VSn4Te10 (P-3m1); rVV10; cell parameter a: 4.263 Å; lattice constant c: 30.21 Å; volumetric mass density: 6.293 g/cm3; mean nearest-neighbour distance: 3.014 Å; d_min(V–first shell): 2.833 Å; longest V bond length in the first coordination shell: 2.833 Å
Ir2Au3PtFe2 (Pmmm), +1.6% equibiaxial strain in (010), other strain components zero; PBEsol+DMFT; largest local d moment surviving at long times in the paramagnet: 2.836 μB; maximum short-time (τ = 0) d-shell moment: 2.985 μB
Nb5Cu (P4/mmm); r2SCAN+rVV10; near-Fermi-level density of states (DOS, window half-width ≈ 0.2 eV): 0.938 states/eV per atom
Co3Ru4W (Cmm2), at 1.5 GPa; PBEsol; magnetic moment per atom: 0.17 μB/atom
wurtzite LiBr (P63mc), at 1.5 GPa; WC; directionally averaged hole effective mass (harmonic mean): 0.973 m0
Al2Ga3InAs2Sb4 (P1), ε_[010] = +1%, uniaxial; r2SCAN; calculated minimum direct band gap: 0.611 eV
Sn4Pb2S3Te3 (P2/m); SevenNet-l3i5 (machine-learned potential); lowest zone-center optical phonon frequency (negative if imaginary): -75.04 1/cm
GaAgS2 (P3m1), ε_[11-20] = +1.5%, uniaxial; LDA (remark: doubtful); directionally averaged hole effective mass (harmonic mean): 0.523 m0
HCl (Fm-3m), at 1.5 GPa; RPA@r2SCAN; relative enthalpy ΔH vs. the Pnma polymorph: 1327 meV atom⁻¹
CuPtZr4 (I422), +2% equibiaxial strain in (100), other strain components zero; MACE-MPA-0 (machine-learned potential); strain-induced change in total energy: 12.01 meV atom⁻¹; mean in-plane stress (negative in compression): 4.569 GPa
In4PtIrBa2 (Amm2), under uniaxial strain of +2% in the [010] direction, other dimensions fixed; PBEsol (remark: doubtful); near-Fermi-level density of states (DOS, window half-width ≈ 0.2 eV): 0.380 states/eV per atom
TiNb (Pmm2); HISS (remark: doubtful: it relaxed to a cell whose proportions differ from the given one's by over 8%); calculated energy band gap: 0.00 eV